First-principles data

r2SCAN with semicore states gives an O atom (bonded to 1 In, 1 Ga and 2 Zn at 1.88 to 2.34 Å) in amorphous indium gallium zinc oxide with an atomic ratio of In:Ga:Zn = 4:2:3 (defect-free quenched configuration #3) (remark: such values missed their lab check; a learned potential made the glass) a ¹⁷O quadrupole coupling constant (C_Q) of -1.30 MHz. r2SCAN+rVV10 predicts that a surface Zr atom (bonded to 6 O, and to Cl of the adsorbate; 1.7 Å below the adsorbate-free surface's top heavy atom) beside reacted HCl (split into Cl (on Zr) and H (on O)) on monoclinic ZrO₂(1̄11) hydroxylated to 4.5 bridged OH groups/nm² (areal coverage of 0.75 per square nanometer) (remark: other products may be lower) has a Zr-O bond length (min) of 2.08 Å, a maximum Zr–O bond length of 2.27 Å and a surface–adsorbate Zr–Cl bond length of 2.60 Å. a collision-limit estimate on PBE0-D3(BJ) predicts that the gas-phase reaction Zn(NH2)(NMe2) → Zn(NMe2) + NH2 (remark: not checked against measurements) has a log10(k∞,max/s⁻¹) at 200 °C of -19.5, a log10(k∞,max/s⁻¹) at 300 °C of -12.9 and a log10(k∞,max/s⁻¹) at 400 °C of -8.3. PBEsol on HSE06 geometries gives interstitial Os in diamond cubic Si (space group Fd-3m) (charge -1, spin 1/2, about D2d symmetry, nucleus: Si with 4 Si at 2.35 to 2.38 Å and 1 Os at 2.70 Å, 2.7 Å from the atom with the most spin, mean of 4 alike) (remark: rough, as it's sensitive to the k-mesh; the isotropic part lacks core polarization) an isotropic HFCC of ²⁹Si of 6.73 MHz and an axial component b of the ²⁹Si hyperfine tensor (A∥ = a + 2b) of 0.54 MHz. LAK predicts that Ca2N (space group R-3m) (r2SCAN structure) (remark: without dispersion, so weakly bound layers or chains may lie too far apart) has a ballistic conductance per unit area across the (0001) plane of 0.0707 ×10¹⁵ S/m², a ballistic conductance per unit area across the (101̄0) plane of 0.287 ×10¹⁵ S/m², a ballistic conductance per unit area across the (112̄0) plane of 0.290 ×10¹⁵ S/m² and a ballistic conductance per unit area across the (101̄1) plane of 0.285 ×10¹⁵ S/m². r2SCAN+rVV10 gives Pca2₁ Hf₀.₅Zr₀.₅O₂ with 3.12% Sr on cation sites, compensated by vacancies on 1.56% of O sites ((001) film, +2% biaxial strain, one Zr₁₆Hf₁₅SrO₆₃ SQS) a mean Bader charge on Sr atoms of 1.60 e, a mean Bader charge on Hf atoms of 2.73 e, a mean Bader charge on Zr atoms of 2.69 e and a mean Bader charge on O atoms of -1.36 e. r2SCAN+rVV10 gives aniline adsorbed on Ir(111), with a quarter layer of O in fcc hollows (2×2) (intact molecule, surface coverage 0.98 nm^-2) (remark: not checked against measurements; a bond of the surface opens) an E_ads (negative for stable adsorption) of -2.12 eV. r2SCAN gives wurtzite ZnO with Be on 25% of the cation sites ((0001) film at -1% biaxial strain, one quasi-random Zn36Be12O48 cell) (remark: not checked against measurements) a √(C_33^D/ρ) of 6.89 km/s. harmonic transition-state theory on rev-vdW-DF2 gives the reaction Nb(CO)4* → Nb(CO)3* + CO* on Si-terminated NbSi2(10-12) (remark: this method missed its lab check on barriers; the surface itself rearranges) a log10 k_fwd (s⁻¹) at 200 °C of 7.3, a log10 k_fwd (s⁻¹) at 300 °C of 8.5 and a log10 k_fwd (s⁻¹) at 400 °C of 9.3. harmonic transition-state theory on rev-vdW-DF2 gives the reaction Ni(Cp)* → Ni* + (Cp)* on Al/Ni-terminated NiAl(110) precovered with 2.1 I per nm² (slab cell with a surface area of 0.94 nm²) (remark: this method missed its lab check on clean surfaces' barriers; only an estimate, as no saddle converged) a log10 k_fwd (s⁻¹) at 200 °C of -4.1, a log10 k_fwd (s⁻¹) at 300 °C of -1.1, a log10 k_fwd (s⁻¹) at 400 °C of 0.9 and a base-10 logarithm of the per-site reverse rate constant in s⁻¹ at 300 °C and unit coverages of 8.1. r2SCAN + Landauer transport predicts that Al at the Σ9 (114)[1-10] symmetric tilt grain boundary in fcc Cu (substituting for Cu, 3.69 solute atoms per nm²) (remark: this method missed its lab check on pure metals' clean boundaries; a lower structure may exist; may not be converged) has a ΔRA relative to the clean boundary of 0.074 fΩ m², a resistance-area product of 0.192 fΩ m², a mean probability of electron backscattering at the interface of 17.8 % and a specific Landauer conductance (per unit area) of 0.9307 ×10¹⁵ S/m². ωB97M-V//ωB97X-D3(BJ) predicts that the gas-phase dissociation ZrCl2(OMe)2 → ZrCl(OMe)2 + Cl (remark: not checked against measurements) has a bond dissociation energy at 0 K of 5.09 eV. ωB97M-V/C-PCM//B3LYP-D4 gives Si–N bond cleavage in Si(CH₃)(OH)₂-NHSiH₃ (a cluster model of SiCN) by HF in aqueous solution (plus 3 explicit H2O, etchant conc. 1 M, proceeding associatively) (remark: this method missed its lab check; ωB97M-V's Si-N barriers are far below those from measured etch rates) a Gibbs energy of activation at 25 °C taken as the largest increase from the reactants or any preceding minimum of 57.6 kJ mol⁻¹ and a lg(k/s⁻¹) per bond from Eyring theory at 25 °C and c(etchant) = 1 mol/L of 2.7. B3LYP-D4/C-PCM with 12 explicit outer waters predicts that the aqueous [Al(C₃H₅O₃)(H₂O)₄]²⁺ ion (octahedral, singlet, ligand bound by 1 alcohol OH and 1 carboxyl O, protonated at coordinated alcohol O; ligand, in any protonation state: L-lactate) has an average Al–O(carboxyl) bond length of 1.864 Å, a mean bond length from Al to the ligand's alcohol OH of 1.934 Å, a mean Al–O(aqua) distance of 1.906 Å, a number of H-bonds donated by the solute to the outer waters of 9 and a number of H-bonds accepted by the solute from the outer waters of 2. PBEsol on rescaled r2SCAN geometries gives a free-standing [101̄0] nanowire (d = 0.57 nm) of hexagonal tantalum nitride (TaN) (space group P6̄m2) (12 atoms per unit cell, composition Ta₆N₆, T = 300 K, transport along the wire axis) (remark: not checked against measurements; gapped, so only thermal carriers conduct and the value is very unsure; run without spin, though it may be magnetic) a ballistic Landauer conductance of 0.0341 G₀, a ballistic electrical conductance divided by cross-section area of 0.0105 ×10¹⁵ S/m², a ballistic conductance per area normalized to the bulk value of 0.227 and a conductivity relative to bulk at the same constant relaxation time of 0.0574. r2SCAN predicts that ZrO₂, tetragonal, S.G. P42/nmc, cation sites 6.25% Ca and 6.25% W (unstressed, disorder represented by a single Zr₂₈Ca₂W₂O₆₄ quasirandom cell) (remark: the same calculation in r2SCAN+rVV10 missed its lab check; the tetragonal cell is distorted, and is tetragonal only on average) has a tr(ε^S)/3 (static, relative) of 44.1, a lowest principal static dielectric constant at constant strain of 21.5, an intermediate principal clamped static permittivity ε^S of 49.6 and a greatest principal value of the static relative permittivity tensor at zero strain change of 61.3. PBEsol predicts that cubic titanium nitride (TiN) (space group Fm3̄m) ([11̄0] shear on (110) at fixed hydrostatic p = 8 GPa, other σ_ij relaxed, σ and ε taken with respect to the unsheared state at p) (remark: past the first instability in r2SCAN) has a Cauchy shear stress τ under 14% shear deformation of 33.6 GPa, a Cauchy shear stress τ under 17.5% shear deformation of 36.7 GPa, a Cauchy shear stress τ under 21% shear deformation of 37.7 GPa, a Cauchy shear stress τ under 24.5% shear deformation of 37.1 GPa and a Cauchy shear stress τ under 28% shear deformation of 35.6 GPa. HSE06 on r2SCAN geometries predicts that a Zn atom (bonded to 4 O; 2.38 Å from the defect) at an O vacancy holding two H (charge +2; as one H on metal and a hydroxyl; the missing O was bonded to 1 In and 2 Ga; nearest metals Ga at 1.7 Å, In at 2.2 Å, Ga at 2.5 Å, Zn at 3.0 Å and Ga at 3.5 Å) in a-InGaZnO₄ at a low density of 5.53 g/cm³ (remark: such values missed their lab check; a learned potential made the glass) has a C_Q(⁶⁷Zn) of 30.1 MHz. HSE06-D3(BJ)//r2SCAN+rVV10 gives the reaction H* + H* → H2(g) (recombinative desorption) at neighbouring atoms of two dimers in one row (Si-H and Si-H) on H:Si₀.₅Ge₀.₅(001)-2×1 (in-plane supercell area 2.46 nm²) (remark: r2SCAN+rVV10 missed its lab check on barriers; one random arrangement of the alloy) an energy barrier of 2.34 eV, a reverse activation energy from the adsorbed products of 0.05 eV and an overall energy barrier including desorption (largest rise from any state to a later one) of 2.36 eV. r2SCAN+rVV10//rev-vdW-DF2 gives the reaction cyclo[C(CH3)CH2CH2CHCH]* → MeCpH* + H* on Rh(111) (MeCpH: 1-methylcyclopentadiene) (remark: the same calculation in rev-vdW-DF2 missed its lab check; the saddle is mainly another motion than the bond's breaking; the slab's lower magnetic state isn't used) an activation energy (E_a) relative to the adsorbed reactant state of 0.42 eV. transition-state theory on r2SCAN+rVV10 gives the reaction N-H* + MoCl5 → N-MoCl4* + HCl at a full inhibitor layer of dichlorodimethylsilane (bound by SiMe2Cl2 + H* → SiC2H6Cl* + HCl; 2.6 per nm²) on amorphous Si3N4 with 4.3 NH2 and 4.3 NH per nm² (1.16 nm² cell, gas at 10 Pa) (remark: not checked against measurements; from a constrained structure, not a true saddle; its edge-sharing tetrahedra may be unusually reactive; one patch of a glass that a learned potential made; the slab has a lower form; with estimated vibrations) a log10 of the reaction probability per surface collision at 400 °C of -8.0. PBEsol on r2SCAN geometries predicts that Sn diffusing by the vacancy mechanism in tetragonal tungsten disilicide (WSi₂) (space group I4/mmm) (Si-site substitutional–vacancy pair, vacancy also on the Si site) (remark: not checked against measurements; may not be converged with the cell's size) has a solute–vacancy binding enthalpy at 0 K (positive when the pair is bound) of 0.50 eV. r2SCAN gives an H atom (of a hydroxyl; nearest O at 0.998 and 1.61 Å; its O has Zn at 1.94 Å (which has 4 O), Zn at 1.98 Å (4 O), Zn at 2.16 Å (4 O)) at interstitial H (charge +1; as a hydroxyl; nearest metals Zn at 2.2 Å, Zn at 2.4 Å, Ga at 2.4 Å, Zn at 2.5 Å and Zn at 2.5 Å) in amorphous indium gallium zinc oxide with an atomic ratio of In:Ga:Zn = 1:3:2 (remark: such values missed their lab check, which had only other elements; a learned potential made the glass) an electric quadrupole coupling constant C_Q of the ²H nucleus of 0.194 MHz and an electric field gradient asymmetry parameter of 0.02. CCSD(T)//ωB97X-D3(BJ) gives the gas-phase dissociative ionization e⁻ + TeMe(vinyl) → TeMe + C2H3⁺ + 2 e⁻ (remark: not checked against measurements) a thermochemical onset at 0 K of 11.24 eV.